We ran PBE0@PBE on the (010) face of sodium cadmium tin selenide Na2CdSnSe4 [C2/m, #12] (8.0 Å thick film) and found that its theoretical smallest direct gap is 3.075 eV.
We ran r²SCAN on a Ge-for-Sb substitution (next to 1 Al and 3 Ga) in AlGa2PSb2 [P3m1, #156] (substituted fraction x = 1/8) and found that its lattice constant a is 4.144 Å, its lattice constant c is 10.32 Å, its mean distance from the doped site to its 4 nearest neighbours is 2.443 Å and its change in volume per atom is -2.264 %.
We ran GGA-PBEsol on ordered Sc0.5In0.5N [Pmm2, #25] and found that its formation energy is -0.91 eV per atom.
We ran r²SCAN on the (010) face of zirconium tantalum carbide ZrTa3C4 [P2_1/m, #11] (4.8 Å thick film) and found that its work function is 3.92 eV.
When Ga substituting for Si (site 2 of 3) in PbSiC2 [P3m1] (1 in 9) is calculated with revPBE (remark: doubtful), the net spin moment of the cell is 0.007 μB and the largest spin moment on one atom is 0.001 μB.
When an O-for-N substitution (site 4 of 8) in ordered Sn0.5Si2.5N4 [Pm, #6] (dopant: O, 4.17%) is calculated with r²SCAN, the lattice constant a is 7.783 Å, the lattice constant b is 2.977 Å, the lattice constant c is 7.947 Å, the mean distance from the doped site to its 2 nearest neighbours is 1.684 Å and the change in volume per atom is 1.076 %.
We ran revPBE on ordered Si0.5Ge0.5 [Iba2, #45] (remark: doubtful: it includes the strain energy of another functional's geometry) and found that its formation energy is 0.21 eV per atom.
When a sheet of ordered InSe0.5S0.5 [R3m, #160] (layer number N = 1) is calculated with BLYP+D3, the cleavage energy is 0.45 J/m².
We ran revPBE on the (11-20) face of B2NP [P3m1, #156] (7.2 Å thick film) (remark: doubtful: it includes the strain energy of another functional's geometry) and found that its surface energy is -0.13 J/m².
When Pd3Mn3Si2Ge [P-6, #174] is calculated with MACE-MPA-0 (machine-learned potential), the volume is 14.4 Å³ per atom.
We ran GGA-PBE on ordered Mg0.5Zn0.5O [R-3m, #166] and found that its volume is 9.9 Å³ per atom.
We ran GGA-PBE on the tungsten molybdenum rhenium sulfide WMo2Re2S10 [Cm, #8] and found that its theoretical band gap is 0.00 eV.